Calculated properties

the indium gallium phosphide InGa₃P₄ [R3m] was studied in PBE, where its unit-cell parameter a equals 3.972 Å, its c equals 39.05 Å, its volumetric mass density equals 4.183 g/cm³ and its avg. NN distance r_NN equals 2.401 Å. Within PBE+D3(BJ), the tin oxide Sn₅O₆ [P2₁/c] (uniaxial [001] strain of -1%) is found to have a unit-cell parameter a of 13.45 Å, a b lattice parameter of 4.915 Å, a c of 5.804 Å, a volumetric mass density of 5.973 g/cm³, an avg. NN distance r_NN of 2.090 Å and a shortest center-to-vertex distance in the Sn coordination polyhedron of 2.084 Å. PdAuPb₄ intermetallic [I422] (-1.2% (001) biaxial strain) was studied in r²SCAN, where its unit-cell parameter a equals 7.053 Å, its c equals 5.978 Å, its volumetric mass density equals 12.64 g/cm³, its avg. NN distance r_NN equals 3.021 Å, its shortest center-to-vertex distance in the Pd coordination polyhedron equals 2.989 Å and its distance from Pd to its farthest first-shell neighbor equals 3.036 Å. Within PBEsol, CoNiCu intermetallic [C2] (-3% (010) biaxial strain) is found to have a unit-cell parameter a of 4.151 Å, a b lattice parameter of 7.639 Å, a c of 4.145 Å, a volumetric mass density of 9.693 g/cm³, an avg. NN distance r_NN of 2.397 Å and a shortest center-to-vertex distance in the Co coordination polyhedron of 2.382 Å.